Simulation summary

BiRhTeO₆ (P-31c), (10-13) surface plane; r2SCAN (remark: may be polar); γ_surf: 1.1 J/m^2